Calculated properties

orthorhombic K₂NaInSb₂ (space group Cmce), (130) facet, K-terminated, with Sb, K, NaIn, Sb, K and Sb beneath | r2SCAN+rVV10 | outer atoms move out from slab middle (K): -0.05 Å
hexagonal YScZn₂Sn₂ (space group P6₃/mmc), (10-14) facet, Zn-terminated, with Sn beneath | r2SCAN meta-GGA | outer atoms move out from slab middle (Zn): -0.43 Å
calcite-type VBO₃, (10-14) facet, O-terminated, with VBO beneath | r2SCAN+U | outer atoms move out from slab middle (O): -0.05 Å
CaFe2O4-type SrY₂O₄, (001) facet, O-terminated, with O and Sr beneath | r2SCAN meta-GGA | outer atoms move out from slab middle (O): -0.21 Å
melilite-type Na₂ZnV₂O₇, (001) facet, terminated by 2 Na, with 2 O beneath | r2SCAN meta-GGA | outer atoms move out from slab middle (Na): -0.55 Å
tetragonal HfTaN (space group P4/nmm), (100) facet, terminated by a half layer of HfTaN, with HfTaN beneath | r2SCAN meta-GGA | outer atoms move out from slab middle (Hf): -0.34 Å | outer atoms move out from slab middle (Ta): -0.05 Å | outer atoms move out from slab middle (N): -0.25 Å
tetragonal La₂NiGa₁₂ (space group P4/nbm), (102) facet, Ga-terminated, with 2 Ga, Ga, 2 Ga, Ga, La₂Ni and 2 Ga beneath | r2SCAN meta-GGA | outer atoms move out from slab middle (Ga): -1.48 Å
trigonal Ca₉Sn₃N₂ (space group P-3m1), (0001) facet, Sn-terminated, with 3 Ca beneath | r2SCAN meta-GGA | outer atoms move out from slab middle (Sn): -0.05 Å
orthorhombic CaPtGa (space group Pnma), (101) facet, Ca₂Pt-terminated, with Ga beneath | r2SCAN meta-GGA | outer atoms move out from slab middle (Ca): 0.04 Å | outer atoms move out from slab middle (Pt): -0.51 Å
tetragonal Zr₂Pd₃Cu (space group P4mm), (110) facet, Zr₂Pd₃Cu-terminated, with Zr₂Pd₃Cu beneath | r2SCAN meta-GGA | outer atoms move out from slab middle (Zr): -0.01 Å | outer atoms move out from slab middle (Cu): -0.09 Å
cubic FeCo (space group Fd-3m), (110) facet, FeCo-terminated, with FeCo beneath | r2SCAN meta-GGA | outer atoms move out from slab middle (Fe): 0.04 Å | outer atoms move out from slab middle (Co): -0.09 Å
orthorhombic BaTb₂S₄ (space group Pnma), (001) facet, S-terminated, with BaS beneath | r2SCAN+rVV10 | outer atoms move out from slab middle (S): -0.11 Å
orthorhombic SmNiO₃, (100) facet, terminated by 2 O, with Sm beneath | r2SCAN meta-GGA | outer atoms move out from slab middle (O): -0.18 Å
monoclinic Ag₂HgGeTe₃S (space group Cm), (010) facet, Te-terminated, with Ag beneath | r2SCAN+rVV10 | outer atoms move out from slab middle (Te): 0.14 Å
monoclinic Tl₂CS₃ (space group C2/c), (001) facet, S-terminated, with Tl beneath | r2SCAN+rVV10 | outer atoms move out from slab middle (S): -0.05 Å
cubic MnGa₂O₄ (space group Fd-3m), (100) facet, terminated by a half layer of Mn, with 2 O beneath | r2SCAN+U | outer atoms move out from slab middle (Mn): -0.60 Å
tetragonal TaVO₄ (space group I4₁md), (100) facet, O-terminated, with TaVO₂ beneath | r2SCAN+U | outer atoms move out from slab middle (O): -0.03 Å
rhombohedral InGaAsP (space group R3m), (11-20) facet, InGaAsP-terminated, with InGaAsP beneath | r2SCAN+rVV10 | outer atoms move out from slab middle (In): -0.28 Å | outer atoms move out from slab middle (Ga): -0.60 Å | outer atoms move out from slab middle (As): 0.50 Å | outer atoms move out from slab middle (P): -0.09 Å
tetragonal La₂Ni₂In (space group P4/mbm), (100) facet, La-terminated, with Ni beneath | r2SCAN meta-GGA | outer atoms move out from slab middle (La): 0.02 Å
cubic Po (space group Pm-3m), (210) facet, Po-terminated, with Po beneath | r2SCAN+rVV10 | outer atoms move out from slab middle (Po): -0.15 Å
orthorhombic Hf₂Ga₃ (space group Fdd2), (010) facet, terminated by a half layer of Ga, with Hf beneath | r2SCAN meta-GGA | outer atoms move out from slab middle (Ga): 0.05 Å
orthorhombic KCdCl₃ (space group Pnma), (101) facet, Cl-terminated, with K beneath | r2SCAN+rVV10 | outer atoms move out from slab middle (Cl): -0.05 Å
monoclinic BiAs₃S₆ (space group P2₁/m), (10-1) facet, As-terminated, with S beneath | r2SCAN+rVV10 | outer atoms move out from slab middle (As): -0.17 Å
galena (PbS) (space group Fm-3m), (210) facet, terminated by a half layer of PbS, with PbS beneath | r2SCAN+rVV10 | outer atoms move out from slab middle (Pb): -0.14 Å | outer atoms move out from slab middle (S): -0.20 Å
tetragonal Ag₄TeSe₅ (space group I4/m), (110) facet, AgSe-terminated, with Se beneath | r2SCAN meta-GGA | outer atoms move out from slab middle (Se): -0.11 Å | outer atoms move out from slab middle (Ag): -0.23 Å
rhombohedral Zr₂VMo₃ (space group R-3m), (0001) facet, terminated by a half layer of V, with Zr beneath | r2SCAN meta-GGA | outer atoms move out from slab middle (V): -0.34 Å
rhombohedral Sn₃Se₄ (space group R-3m), (01-18) facet, Sn-terminated, with Se beneath | r2SCAN+rVV10 | outer atoms move out from slab middle (Sn): -0.24 Å
rhombohedral Ag₆PtF₁₂ (space group R-3), (0001) facet, terminated by 3 F, with 3 F and 3 Ag beneath | r2SCAN meta-GGA | outer atoms move out from slab middle (F): -0.10 Å
WMo5Al2 (space group P-4m2), (001) surface, ending in half a plane of Mo over Mo2Al | r2SCAN meta-GGA | outer atoms move out from slab middle (Mo): -0.14 Å
trigonal InSb₂Se₃ (space group P-3m1), (0001) facet, Se-terminated, with In beneath | r2SCAN+rVV10 | outer atoms move out from slab middle (Se): 0.00 Å
Rb4P21I (space group Cmcm), (001) surface, ending in half a plane of Rb over 2 P | r2SCAN+rVV10 | outer atoms move out from slab middle (Rb): -0.42 Å
orthorhombic Sc₃Cu₄Si₄ (space group Immm), (121) facet, Cu-terminated, with Si beneath | r2SCAN meta-GGA | outer atoms move out from slab middle (Cu): -0.20 Å